Th2IrAs2 [P63/mmc] by r²SCAN -> thorium 6d occupation number per atom 2.6, occupied Th 6d band center relative to the Fermi level -2.94 eV, thorium 5f occupation number per atom 0.6, occupied Th 5f band center relative to the Fermi level -1.99 eV, iridium 5d occupation number per atom 7.9, occupied Ir 5d band center relative to the Fermi level -2.93 eV
LaCu9Ag2 [R-3m] by r²SCAN -> lanthanum 5d occupation number per atom 2.7, occupied La 5d band center relative to the Fermi level -3.06 eV, lanthanum 4f occupation number per atom 0.2, occupied La 4f band center relative to the Fermi level -2.52 eV, copper 3d occupation number per atom 9.8, occupied Cu 3d band center relative to the Fermi level -3.03 eV